Calculated properties

r2SCAN+rVV10 predicts that the reaction HfCpCl3 → Hf(C5H5)Cl2* + Cl* (HfCpCl3 = trichloro(cyclopentadienyl)hafnium) on bare cobalt(0001) (A = 0.84 nm² per cell) has a Hf–Cl separation at the saddle point for the bond that breaks of 2.97 angstrom, a lower limit on the imaginary-mode wavenumber at the TS of 47 cm-1 and a zero-point correction to the TS energy referenced to the separated reactants of 0.00 eV.

r2SCAN+rVV10 predicts that the reaction Cl* + Hf(NMe2)4 → NMe2* + HfCl(NMe2)3 (Hf(NMe2)4 = tetrakis(dimethylamido)hafnium) on β-Si3N4(0001) with 6.0 Cl and 6.0 NH per nm² (1.50 nm² cell) has a d_TS(Hf–Cl) of the bond formed in the reaction of 2.73 angstrom, a d_TS(N–Si) of the bond formed in the reaction of 2.37 angstrom, a Cl–Si separation at the saddle point for the bond that breaks of 2.32 angstrom, a Hf–N separation at the saddle point for the bond that breaks of 2.22 angstrom, a lower limit on the imaginary-mode wavenumber at the TS of 58 cm-1 and a zero-point correction to the TS energy referenced to the separated reactants of 0.15 eV.